rhodium monoarsenide [Pnma] was studied in r2SCAN meta-GGA, where its percent a-axis strain at 1% volumetric strain equals 0.28, its relative change in lattice constant b (%) for a volume expansion of 1% equals 0.32 and its percent expansion of the c axis for 1% volume expansion equals 0.39.
Within r2SCAN meta-GGA, scheelite-type zirconium(IV) silicate is found to have a band center of the strongest IR absorption of 847 1/cm, a highest infrared intensity among the vibrational modes of 2476 km/mol, a ΣI_IR of 6468 km/mol and a highest polar longitudinal optical phonon frequency of 1023 1/cm.